Relaxed structures from a DFT study of interstitial Cl near the interface of amorphous HfO2 on amorphous In3GaZn2O8

They can include metastable forms and reference structures, such as a clean host or a free molecule. Learned potentials proposed many of the starting structures, and made any amorphous part.

A periodic cell (ClGa10Hf40In30O160Zn20, charge +1), relaxed in r2SCAN:
261
Lattice="11 0 0 0 11 0 0 0 26.6804" pbc="T T T"
O 7.929 0.998 0.01
O 2.452 0.968 0.085
O 4.362 5.454 0.221
Cl 6.367 7.832 0.196
In 1.732 8.99 0.328
O 5.063 10.843 0.51
O 3.56 8.136 0.643
Ga 0.848 4.133 0.706
O 10.446 5.438 0.886
In 9.641 1.892 0.973
Zn 5.064 1.741 1.105
O 0.291 7.737 1.178
O 7.013 5.162 1.539
O 7.589 9.743 1.546
In 9.797 9.423 1.843
O 0.561 2.721 1.945
O 0.849 10.165 1.859
O 1.971 5.057 1.958
In 3.771 6.381 1.984
In 4.636 9.515 2.052
In 1.774 1.017 2.262
O 3.573 2.182 2.425
In 8.865 5.284 2.383
Ga 0.782 6.434 2.447
O 8.896 7.472 2.365
Zn 7.31 0.399 2.464
O 9.367 0.441 2.519
Zn 5.948 4.004 2.525
O 6.317 2.135 2.649
Zn 7.095 8.087 2.585
O 9.098 3.198 2.79
O 5.205 7.668 2.957
O 2.213 7.384 3.143
O 3.106 10.488 3.117
Zn 3.018 3.802 3.338
O 4.612 4.987 3.477
O 5.793 10.609 3.569
O 10.636 5.758 3.709
Zn 4.404 0.976 3.831
In 1.622 9.202 3.855
Zn 7.782 2.457 4.029
In 10.971 3.501 4
O 10.45 9.169 3.995
O 0.735 1.329 4.252
O 7.937 5.621 4.323
In 9.992 0.174 4.58
In 9.308 7.379 4.585
In 5.678 6.509 4.746
O 7.258 8.13 4.671
O 8.011 0.664 4.941
O 1.885 3.847 4.881
In 6.627 9.918 5.398
O 3.577 1.37 5.48
O 7.05 3.075 5.721
O 9.784 3.621 5.686
O 3.82 6.841 5.81
Ga 8.085 4.639 5.901
O 1.883 9.093 5.904
In 1.604 1.388 6.222
In 2.599 5.194 6.317
O 6.298 5.474 6.402
O 4.754 9.664 6.416
O 10.768 0.115 6.538
O 9.834 7.976 6.506
Ga 3.406 8.393 6.697
Ga 4.258 0.396 6.907
Zn 5.487 3.536 6.923
In 7.644 1.412 6.999
Zn 0.277 9.195 6.976
O 7.515 10.329 7.221
O 5.586 1.523 7.441
O 8.788 5.335 7.484
O 0.973 5.581 7.479
O 3.806 4.144 7.571
In 10.544 4.014 7.713
O 2.704 0.359 7.848
O 0.88 2.358 7.943
Ga 9.111 7.101 7.918
O 9.092 2.317 8.113
Zn 6.451 6.013 8.211
O 2.993 8.076 8.497
In 10.37 0.598 8.585
O 7.518 7.598 8.731
O 6.353 4.023 8.812
O 0.525 9.744 8.868
Zn 1.38 6.704 9.026
In 7.04 9.705 9.133
O 10.363 7.046 9.267
Zn 2.103 2.071 9.415
Zn 5.425 1.309 9.465
In 2.631 9.952 9.485
In 4.355 4.434 9.623
O 4.926 10.387 9.595
O 7.295 1.141 9.713
O 9.087 10.044 9.738
In 8.03 3.339 9.786
O 10.036 4.26 9.821
O 5.341 6.373 9.798
O 3.995 2.431 9.921
O 2.669 5.651 10.198
Ga 10.509 8.797 10.28
O 10.456 1.249 10.527
O 2.281 0.533 10.747
In 3.75 7.368 10.675
O 1.259 7.911 10.749
Ga 9.775 5.936 10.786
In 6.984 7.078 11.089
O 1.649 3.03 11.196
O 7.985 5.274 11.167
O 6.584 9.098 11.154
In 8.577 0.571 11.271
O 9.14 7.684 11.339
In 10.611 3.076 11.648
O 3.463 9.172 11.572
Ga 5.095 10.138 11.584
O 8.489 2.698 11.787
Zn 0.76 0.399 11.885
In 3.549 1.959 11.971
O 4.047 4.105 12.074
In 2.035 4.87 12.089
O 10.812 9.706 12.073
O 5.413 0.908 12.218
O 10.859 5.28 12.173
O 5.226 6.846 12.47
In 1.352 8.353 12.797
Zn 8.08 4.252 12.912
O 8.043 10.684 13.031
In 9.118 8.807 13.12
O 10.775 1.516 13.164
Ga 4.967 5.178 13.215
O 2.267 6.507 13.428
O 2.573 0.998 13.568
O 5.164 9.87 13.646
O 6.396 4.185 13.746
O 1.194 3.913 13.929
O 10.669 7.579 13.928
O 7.651 7.646 13.966
Zn 5.797 8.049 13.961
Hf 6.342 0.43 14.194
O 9.251 4.641 14.392
Hf 0.052 5.66 14.376
Zn 3.36 10.382 14.355
Zn 9.755 0.735 14.7
Hf 1.154 2.054 14.691
O 2.231 8.79 14.705
O 5.2 1.968 15.039
O 4.316 5.333 14.969
O 8.05 0.445 15.387
Hf 3.104 6.979 15.376
O 0.454 10.958 15.369
Zn 8.282 6.749 15.511
O 10.408 2.436 15.692
Hf 5.825 3.933 15.712
O 4.866 8.002 15.668
O 1.501 5.858 15.933
O 5.809 10.783 16.14
O 2.453 2.435 16.205
O 10 6.008 16.248
O 7.49 2.837 16.337
O 6.959 5.479 16.347
O 3.083 10.771 16.297
Hf 9.249 3.922 16.396
Hf 1.338 9.759 16.644
Hf 4.324 1.261 16.798
O 7.631 7.99 17.002
Hf 5.794 8.97 17.182
Hf 7.776 0.96 17.304
O 4.686 3.441 17.301
O 2.494 7.859 17.314
O 10.785 8.33 17.361
O 0.085 4.135 17.603
O 9.472 10.714 17.641
Hf 0.6 6.456 17.669
Hf 1.964 3.347 17.892
O 8.596 4.671 18.203
O 5.922 1.3 18.265
O 9.191 2.087 18.291
Hf 7.046 6.048 18.315
Hf 9.02 8.843 18.309
O 5.29 7.41 18.4
O 4.486 9.923 18.536
O 7.218 10.065 18.516
O 1.271 10.687 18.46
O 3.34 1.929 18.639
O 2.157 5.196 18.715
O 0.851 2.147 19.103
Hf 10.453 0.581 19.228
O 5.974 4.835 19.345
Hf 3.554 8.177 19.299
Hf 5.224 3.014 19.369
Hf 10.008 3.697 19.424
O 10.639 5.904 19.502
O 8.306 7.218 19.465
O 1.441 7.742 19.727
Hf 2.491 0.664 20.019
O 10.001 9.502 19.984
Hf 5.931 10.734 20.051
O 6.794 2.393 20.464
Hf 1.506 5.799 20.605
O 3.607 6.614 20.592
O 4.495 1.042 20.684
O 9.79 1.967 20.742
O 8.697 4.524 20.745
O 2.72 9.709 20.709
O 5.128 9.088 20.942
O 0.633 0.199 20.983
O 0.479 4.02 21.003
O 4.248 3.692 21.053
Hf 9.264 6.388 21.103
Hf 0.692 9.11 21.177
O 7.344 10.698 21.441
O 2.283 1.942 21.637
Hf 7.457 3.444 21.941
O 0.075 7.019 21.87
Hf 0.328 2.171 22.04
Hf 4.409 5.485 22.083
O 8.027 7.683 22.085
O 6.424 5.206 22.298
O 2.275 5.671 22.488
Hf 4.108 2.166 22.559
Hf 3.945 9.153 22.578
Hf 8.209 9.585 22.746
O 1.98 8.614 22.832
O 10.228 9.441 22.826
O 4.178 0.076 23.099
O 8.859 5.43 23.079
O 6.119 2.384 23.224
O 4.808 7.296 23.214
O 8.753 2.652 23.367
O 4.02 4.091 23.535
O 0.564 0.737 23.689
Hf 7.26 6.598 23.72
Hf 1.305 6.892 23.718
O 0.349 3.29 23.768
O 7.289 8.635 24.328
O 8.66 10.915 24.393
O 3.184 1.915 24.479
Hf 9.651 4.217 24.541
Hf 10.59 10.295 24.716
Hf 7.364 1.854 24.774
O 10.936 5.894 24.842
O 4.078 9.184 24.79
O 6.216 0.13 24.883
O 5.793 5.703 24.91
O 2.712 6.418 25.039
Hf 4.233 0.199 25.201
Hf 1.138 1.984 25.229
O 0.577 8.435 25.235
Hf 4.412 7.238 25.385
Hf 4 3.997 25.507
O 8.438 6.258 25.491
O 7.99 3.595 25.6
O 2.258 10.763 25.932
O 5.322 2.572 26.054
Hf 7.458 10.03 26.106
O 10.83 0.655 26.209
O 10.591 3.194 26.196
O 2.151 3.632 26.171
Hf 10.113 7.077 26.238
O 9.364 9.111 26.301
Zn 6.931 5.048 26.363

A periodic cell (ClGa10Hf40In30O160Zn20, charge +1), relaxed in r2SCAN:
261
Lattice="11 0 0 0 11 0 0 0 26.6804" pbc="T T T"
O 7.905 0.949 0.029
O 4.227 5.59 0.237
In 1.814 9.171 0.188
O 4.199 0.178 0.55
Cl 6.653 7.036 0.619
O 3.572 8.231 0.664
Ga 0.81 4.083 0.756
O 10.462 5.487 0.935
In 9.61 1.859 0.961
Zn 4.849 1.926 1.093
O 0.414 7.795 1.121
O 7.111 5.036 1.424
O 6.905 9.792 1.384
In 10.005 9.391 1.831
O 0.951 10.284 1.77
O 1.94 5.063 1.946
O 0.507 2.668 1.977
In 3.748 6.525 2.022
In 4.695 9.684 1.978
Zn 7.241 0.488 2.237
In 8.881 5.312 2.408
Ga 0.766 6.457 2.409
O 8.912 7.625 2.438
O 9.246 0.276 2.468
In 1.79 1.048 2.451
O 3.497 2.265 2.546
Zn 5.927 4.082 2.546
O 6.27 2.211 2.579
Zn 7.091 8.292 2.678
O 9.072 3.184 2.796
O 5.137 7.832 3.041
O 2.179 7.319 3.244
O 3.137 10.515 3.236
Zn 2.979 3.945 3.35
O 4.616 5.09 3.455
O 5.817 10.759 3.606
O 10.61 5.795 3.694
Zn 4.414 1.055 3.9
In 1.749 9.166 3.946
Zn 7.71 2.436 4
In 10.936 3.521 4.027
O 10.594 9.195 4.001
O 0.667 1.367 4.306
O 7.901 5.684 4.285
In 9.966 0.144 4.579
In 9.328 7.435 4.591
O 7.28 8.221 4.7
In 5.655 6.613 4.757
O 1.844 3.919 4.888
O 8.043 0.732 4.98
In 6.615 10.014 5.408
O 3.529 1.41 5.531
O 7.012 3.121 5.693
O 9.749 3.689 5.695
O 3.811 6.88 5.849
Ga 8.052 4.689 5.874
O 1.914 9.12 5.996
In 1.566 1.377 6.271
In 2.575 5.236 6.335
O 6.289 5.533 6.379
O 9.834 8.011 6.51
O 4.763 9.704 6.458
O 10.748 0.112 6.554
Ga 3.439 8.418 6.771
Ga 4.237 0.43 6.942
Zn 5.467 3.571 6.905
In 7.637 1.474 7.005
Zn 0.281 9.207 7.012
O 7.521 10.384 7.232
O 5.577 1.558 7.439
O 8.757 5.375 7.473
O 0.953 5.618 7.501
O 3.8 4.182 7.568
In 10.521 4.05 7.716
O 2.689 0.384 7.893
Ga 9.098 7.132 7.917
O 0.856 2.388 7.957
O 9.089 2.352 8.12
Zn 6.458 6.027 8.204
In 10.336 0.608 8.594
O 3.017 8.091 8.556
O 7.506 7.629 8.725
O 6.354 4.04 8.793
O 0.518 9.764 8.896
Zn 1.37 6.717 9.059
In 7.026 9.728 9.127
O 10.346 7.07 9.268
Zn 2.091 2.083 9.423
Zn 5.427 1.335 9.47
In 2.619 9.964 9.519
In 4.357 4.448 9.619
O 4.923 10.417 9.599
O 7.296 1.178 9.717
O 9.073 10.06 9.744
In 8.023 3.364 9.795
O 10.03 4.284 9.823
O 5.351 6.377 9.798
O 3.989 2.448 9.918
O 2.676 5.666 10.204
Ga 10.496 8.812 10.293
O 10.451 1.262 10.53
In 3.768 7.375 10.685
O 2.282 0.553 10.767
Ga 9.774 5.952 10.791
O 1.241 7.916 10.759
In 6.987 7.092 11.086
O 6.568 9.104 11.143
O 1.646 3.044 11.195
O 7.982 5.286 11.168
In 8.57 0.591 11.275
O 9.134 7.697 11.347
O 3.459 9.182 11.576
Ga 5.092 10.152 11.585
In 10.611 3.089 11.652
O 8.493 2.713 11.791
Zn 0.754 0.407 11.886
In 3.556 1.971 11.972
O 4.052 4.111 12.071
In 2.04 4.879 12.087
O 10.808 9.715 12.083
O 5.419 0.918 12.218
O 10.861 5.292 12.172
O 5.23 6.846 12.47
In 1.353 8.36 12.801
Zn 8.08 4.265 12.912
O 8.033 10.679 13.017
In 9.122 8.813 13.133
O 10.781 1.52 13.163
Ga 4.974 5.178 13.216
O 2.276 6.512 13.421
O 2.587 1.002 13.566
O 5.171 9.872 13.64
O 6.397 4.174 13.742
O 1.203 3.915 13.924
O 10.675 7.586 13.934
O 7.659 7.639 13.965
Zn 5.809 8.053 13.953
Hf 6.356 0.426 14.191
Zn 3.368 10.384 14.348
O 9.261 4.64 14.382
Hf 0.063 5.664 14.373
Zn 9.781 0.722 14.704
Hf 1.171 2.055 14.683
O 2.246 8.788 14.7
O 5.207 1.953 15.038
O 4.323 5.322 14.969
O 8.075 0.413 15.377
Hf 3.121 6.975 15.368
O 0.48 10.948 15.362
Zn 8.293 6.73 15.505
O 10.424 2.419 15.678
Hf 5.832 3.916 15.71
O 4.883 7.996 15.658
O 1.519 5.852 15.917
O 5.835 10.769 16.134
O 2.474 2.413 16.197
O 10.019 5.996 16.24
O 7.503 2.814 16.312
O 6.965 5.463 16.338
O 3.105 10.753 16.293
Hf 9.264 3.902 16.373
Hf 1.358 9.745 16.638
Hf 4.345 1.237 16.8
O 7.655 7.973 16.993
Hf 5.82 8.953 17.172
Hf 7.799 0.934 17.291
O 4.699 3.422 17.305
O 2.516 7.843 17.299
O 10.809 8.313 17.359
O 0.119 4.112 17.576
O 9.495 10.684 17.634
Hf 0.628 6.442 17.656
Hf 1.997 3.325 17.884
O 9.224 2.065 18.247
O 8.616 4.645 18.171
O 5.947 1.278 18.257
Hf 7.063 6.018 18.309
Hf 9.04 8.811 18.307
O 5.314 7.38 18.379
O 4.516 9.902 18.516
O 7.245 10.045 18.511
O 1.295 10.669 18.455
O 3.364 1.903 18.641
O 2.197 5.173 18.702
O 0.881 2.135 19.103
Hf 10.484 0.554 19.207
Hf 3.596 8.151 19.287
Hf 5.251 2.982 19.374
Hf 10.031 3.666 19.384
O 5.997 4.806 19.352
O 8.336 7.178 19.443
O 10.667 5.874 19.469
O 1.472 7.708 19.706
Hf 2.516 0.655 20.038
O 10.002 9.47 20.002
Hf 5.962 10.718 20.045
O 6.82 2.335 20.456
Hf 1.539 5.768 20.582
O 3.647 6.606 20.609
O 4.518 1.017 20.687
O 9.8 1.932 20.691
O 8.687 4.475 20.682
O 2.745 9.684 20.69
O 5.155 9.049 20.89
O 0.656 0.174 20.965
O 0.465 4.011 20.991
O 4.295 3.64 21.072
Hf 9.306 6.318 21.073
Hf 0.731 9.074 21.156
O 7.362 10.649 21.448
O 2.303 1.915 21.676
Hf 7.514 3.383 21.928
O 0.114 6.955 21.858
Hf 0.313 2.159 22.015
O 8.081 7.611 22.048
Hf 4.449 5.441 22.094
O 6.459 5.118 22.337
O 2.308 5.574 22.446
Hf 3.966 9.073 22.525
Hf 4.149 2.126 22.587
Hf 8.328 9.51 22.664
O 2.014 8.518 22.777
O 10.332 9.407 22.827
O 8.91 5.343 23.006
O 4.165 0.008 23.059
O 6.194 2.258 23.23
O 4.883 7.263 23.196
O 8.875 2.572 23.275
O 4.076 4.025 23.544
O 0.438 0.772 23.605
Hf 7.317 6.532 23.721
Hf 1.351 6.801 23.691
O 0.421 3.279 23.777
O 7.438 8.594 24.258
O 8.671 10.861 24.355
Hf 9.681 4.196 24.512
O 3.203 1.887 24.569
Hf 7.505 1.656 24.679
O 3.925 9.066 24.73
Hf 10.739 10.263 24.704
O 0.04 5.795 24.867
O 2.806 6.204 24.932
O 5.847 5.726 24.953
Hf 3.993 0.043 25.146
O 6.082 0.119 25.11
Hf 1.092 1.93 25.191
O 0.56 8.328 25.176
O 8.565 6.181 25.371
Hf 4.461 7.211 25.42
O 8.028 3.44 25.474
Hf 3.794 4.143 25.515
O 1.91 10.759 25.498
Hf 7.446 9.88 26.005
O 10.726 0.702 26.184
O 10.583 3.226 26.213
Hf 10.174 7.039 26.2
O 5.276 3.051 26.298
O 2.143 3.39 26.341
Zn 6.679 4.517 26.286
O 6.037 8.33 26.313
O 9.363 9.072 26.408

A periodic cell (ClGa10Hf40In30O160Zn20, net moment 1 μB), relaxed in r2SCAN:
261
Lattice="11 0 0 0 11 0 0 0 26.6804" pbc="T T T"
O 2.546 1.044 0.144
O 4.287 5.597 0.234
Cl 6.388 7.811 0.198
In 1.701 9.106 0.256
O 5.016 10.888 0.534
O 3.511 8.217 0.648
Ga 0.794 4.136 0.715
O 10.425 5.457 0.9
In 9.617 1.882 0.966
Zn 4.929 1.796 1.075
O 0.295 7.778 1.141
O 6.986 5.097 1.468
O 7.568 9.761 1.51
In 9.781 9.436 1.807
O 0.839 10.191 1.861
O 0.524 2.74 1.963
O 1.93 5.077 1.965
In 3.71 6.449 2.011
In 4.592 9.554 2.07
In 1.784 1.051 2.211
Zn 7.255 0.433 2.376
In 8.806 5.293 2.352
Ga 0.731 6.464 2.419
O 8.866 7.486 2.358
O 9.322 0.443 2.514
O 3.544 2.24 2.482
Zn 5.882 4.006 2.495
Zn 7.069 8.133 2.574
O 6.252 2.132 2.675
O 9.058 3.207 2.792
O 5.178 7.706 2.964
O 2.156 7.388 3.182
O 3.089 10.535 3.151
Zn 2.964 3.863 3.345
O 4.583 5.023 3.47
O 5.79 10.62 3.565
O 10.594 5.772 3.692
Zn 4.427 1.031 3.829
In 1.595 9.238 3.833
Zn 7.731 2.45 4.011
In 10.935 3.518 3.985
O 10.425 9.185 3.981
O 0.715 1.346 4.243
O 7.894 5.628 4.305
In 9.975 0.191 4.559
In 9.291 7.39 4.562
In 5.675 6.515 4.731
O 7.246 8.142 4.668
O 1.847 3.853 4.908
O 8.001 0.679 4.959
In 6.621 9.936 5.388
O 3.584 1.404 5.485
O 7.035 3.083 5.723
O 9.769 3.646 5.688
O 3.816 6.849 5.81
Ga 8.069 4.649 5.886
O 1.873 9.108 5.891
In 1.597 1.424 6.193
In 2.593 5.207 6.317
O 6.284 5.483 6.399
O 4.745 9.679 6.414
O 10.757 0.129 6.526
O 9.825 7.978 6.492
Ga 3.394 8.407 6.678
Ga 4.249 0.412 6.898
Zn 5.477 3.54 6.915
In 7.642 1.419 6.993
Zn 0.263 9.21 6.952
O 7.503 10.333 7.222
O 5.584 1.526 7.447
O 8.77 5.344 7.48
O 0.968 5.589 7.486
O 3.8 4.15 7.572
In 10.534 4.024 7.703
O 2.696 0.381 7.844
O 0.873 2.369 7.933
Ga 9.108 7.108 7.907
O 9.086 2.321 8.115
Zn 6.457 6.014 8.204
O 2.995 8.084 8.487
In 10.376 0.607 8.572
O 7.519 7.602 8.735
O 6.353 4.025 8.814
O 0.521 9.746 8.855
Zn 1.38 6.713 9.023
In 7.039 9.709 9.131
O 10.357 7.05 9.262
Zn 2.112 2.068 9.394
Zn 5.426 1.306 9.46
In 2.629 9.956 9.467
In 4.358 4.436 9.619
O 4.921 10.386 9.601
O 7.294 1.141 9.722
O 9.087 10.045 9.737
In 8.029 3.337 9.787
O 10.034 4.262 9.816
O 5.345 6.376 9.794
O 3.998 2.432 9.917
O 2.676 5.655 10.194
Ga 10.509 8.8 10.27
O 10.46 1.249 10.519
O 2.285 0.531 10.738
In 3.756 7.374 10.664
O 1.262 7.915 10.736
Ga 9.777 5.935 10.781
In 6.989 7.079 11.081
O 1.656 3.029 11.184
O 7.987 5.272 11.169
O 6.585 9.098 11.152
In 8.585 0.568 11.27
O 9.142 7.682 11.339
In 10.619 3.074 11.645
O 3.463 9.168 11.578
Ga 5.096 10.137 11.588
O 8.499 2.696 11.786
Zn 0.766 0.396 11.875
In 3.554 1.957 11.963
O 4.058 4.103 12.069
In 2.045 4.867 12.082
O 10.819 9.702 12.066
O 5.415 0.906 12.223
O 10.867 5.277 12.164
O 5.241 6.841 12.47
In 1.367 8.354 12.786
Zn 8.085 4.248 12.914
O 8.056 10.68 13.032
In 9.13 8.802 13.121
O 10.788 1.507 13.158
Ga 4.976 5.174 13.217
O 2.277 6.503 13.415
O 2.584 0.991 13.559
O 5.177 9.864 13.644
O 6.402 4.177 13.751
O 1.207 3.904 13.92
O 10.685 7.576 13.916
O 7.667 7.647 13.979
Zn 5.812 8.043 13.963
Hf 6.355 0.425 14.202
O 9.268 4.629 14.383
Hf 0.068 5.657 14.368
Zn 3.372 10.38 14.353
Zn 9.776 0.717 14.703
Hf 1.169 2.045 14.688
O 2.25 8.786 14.69
O 5.214 1.958 15.048
O 4.322 5.328 14.966
O 8.067 0.442 15.391
Hf 3.116 6.985 15.373
O 0.475 10.945 15.369
Zn 8.295 6.744 15.523
O 10.425 2.42 15.679
Hf 5.832 3.93 15.723
O 4.885 7.994 15.67
O 1.518 5.855 15.915
O 5.825 10.768 16.136
O 2.468 2.413 16.203
O 10.021 6.003 16.231
O 7.502 2.838 16.333
O 6.953 5.486 16.348
O 3.103 10.757 16.295
Hf 9.273 3.909 16.388
Hf 1.358 9.754 16.663
Hf 4.343 1.242 16.81
O 7.658 7.982 17.013
Hf 5.818 8.959 17.188
Hf 7.801 0.959 17.311
O 4.681 3.432 17.304
O 2.499 7.857 17.299
O 10.8 8.324 17.366
O 0.122 4.129 17.582
Hf 0.625 6.45 17.659
O 9.49 10.71 17.654
Hf 2.006 3.339 17.89
O 8.627 4.681 18.175
O 5.944 1.29 18.262
O 9.226 2.097 18.257
Hf 7.072 6.042 18.322
Hf 9.043 8.837 18.33
O 5.314 7.407 18.405
O 4.515 9.921 18.53
O 7.239 10.059 18.522
O 1.296 10.689 18.466
O 3.367 1.91 18.65
O 2.182 5.194 18.702
O 0.886 2.154 19.1
Hf 10.486 0.585 19.231
O 5.995 4.822 19.333
Hf 3.591 8.181 19.335
Hf 5.25 3.001 19.383
Hf 10.043 3.7 19.408
O 10.664 5.912 19.482
O 8.321 7.216 19.481
O 1.48 7.747 19.736
O 10.028 9.494 19.997
Hf 2.51 0.681 20.063
Hf 5.945 10.72 20.058
O 6.832 2.38 20.447
Hf 1.534 5.795 20.595
O 3.64 6.595 20.585
O 4.519 1.022 20.709
O 9.817 1.97 20.702
O 8.697 4.525 20.689
O 2.733 9.718 20.725
O 5.123 9.066 20.927
O 0.647 0.2 20.992
O 0.472 4.037 20.999
O 4.285 3.663 21.061
Hf 9.291 6.366 21.113
Hf 0.721 9.107 21.195
O 7.347 10.657 21.459
O 2.296 1.945 21.681
Hf 7.505 3.438 21.926
O 0.105 6.999 21.872
Hf 0.316 2.181 22.076
Hf 4.437 5.465 22.092
O 8.073 7.651 22.114
O 6.452 5.179 22.313
O 2.298 5.63 22.46
Hf 4.144 2.145 22.609
Hf 3.968 9.129 22.602
O 2.015 8.565 22.837
O 10.275 9.437 22.839
Hf 8.253 9.553 22.751
O 8.883 5.375 23.043
O 4.128 0.053 23.135
O 6.189 2.349 23.199
O 4.843 7.272 23.206
O 8.877 2.598 23.252
O 4.06 4.065 23.529
O 0.461 0.802 23.68
Hf 1.316 6.831 23.718
O 0.433 3.306 23.788
Hf 7.278 6.562 23.754
O 7.278 8.647 24.317
O 8.663 10.903 24.38
O 3.241 1.934 24.535
Hf 9.712 4.18 24.506
Hf 7.493 1.734 24.658
Hf 10.698 10.259 24.736
O 4.141 9.133 24.792
O 5.792 5.695 24.936
O 10.972 5.827 24.861
O 6.124 0.213 24.951
O 2.777 6.302 24.969
O 0.527 8.312 25.184
Hf 4.056 0.115 25.273
Hf 1.184 1.903 25.294
O 8.458 6.245 25.438
Hf 4.436 7.22 25.416
O 1.961 10.536 25.397
O 8.009 3.515 25.459
Hf 3.878 4.133 25.509
Hf 7.423 10.026 26.075
O 10.571 3.163 26.201
O 2.083 3.651 26.18
Hf 10.102 7.062 26.209
O 10.802 0.629 26.259
O 5.302 2.99 26.311
Zn 6.731 4.669 26.338
O 9.365 9.118 26.278
O 7.917 0.997 26.666
